At the r2SCAN level, Sc2Ag2Zn15 (R-3m) shows a bulk modulus of 100 GPa.
According to r2SCAN, Cu$_9$Au$_2$Ge (copper gold germanide) (No. 123) has a magnetic moment of 0.00 μB/atom.
At the r2SCAN level, SrZr$_8$Nb$_7$C$_{16}$ (strontium zirconium niobium carbide) (No. 2) shows a shear modulus of 180 GPa and a Young's modulus of 434 GPa.
At the r2SCAN level, intermetallic Cu$_{33}$Ag$_7$(100) surface (No. 1) shows a surface energy of 1.50 J/m2.
According to r2SCAN, Ag$_8$Zn$_3$NiSc$_4$F$_{28}$ (No. 2) (remark: the magnetic order is undecided) has a magnetic moment of 0.05 μB/atom.
According to r2SCAN, intermetallic Mn$_5$Ga$_3$ (No. 65) has a largest atomic moment of 3.56 μB, a magnetisation of 0.00 T, a size of the spin polarisation at Fermi level of 0.00 % and a lead of parallel spins over the best other order of -60 meV per magnetic atom.
According to the study of doping limits (r²SCAN, against HSE06's band edges), tetragonal yttrium digermanate has a p-type doping limit above the valence-band top of 1.93 eV and a n-type doping limit below the conduction-band bottom of 0.97 eV.
At the r²SCAN+rVV10 level, a C interstitial defect in Hg$_2$BeTe$_3$ (mercury beryllium telluride) (No. 36) (remark: with the framework broken) shows a binding energy of one added C atom of -4.26 eV.
According to DD-RSH-CAM, C4S2F12 (P21/c) has a calculated band gap of 9.08 eV.
According to r2SCAN, GdMoO5 (P21/c) has a formation energy of -2.60 eV/atom.
At the r2SCAN level, Y$_2$Fe$_5$Ni$_3$B$_2$ (yttrium iron nickel boride) (No. 183) shows a density of 7.03 g/cm³, an energy above competing phases of 21 meV/atom, a cohesive energy of 5.11 eV/atom and a states at Fermi level of 0.39 per eV per atom.
At the HSE06 level, MgInGaO$_4$ (magnesium indium gallium oxide) (No. 74) shows a magnetic moment of 0.00 μB/atom.